Simulation summary

Calculations on interstitial Ar in C (space group Fd-3m, No. 227) with r²SCAN with HSE06 band edges (remark: the carriers may be the host's own; a lower state may be missing; such peaks were too low in GaN) yield an emission peak if radiative (electron capture at charge +1) of 3.55 eV.